First-principles data

r2SCAN run on CaReO3 (calcium rhenium oxide) [No. 44] finished: energy above the hull (EAH) = 84 meV/atom, cohesive energy E_c = 5.90 eV per atom, density = 5.79 g cm⁻³, formation energy with SOC = -2.260 eV per atom
r2SCAN+rVV10 run on CsAcMgS3 (cesium actinium magnesium sulfide) [No. 11] finished: energy above the hull (EAH) = 77 meV/atom, cohesive energy E_c = 4.56 eV per atom, density = 3.93 g cm⁻³, formation energy with SOC = -1.949 eV per atom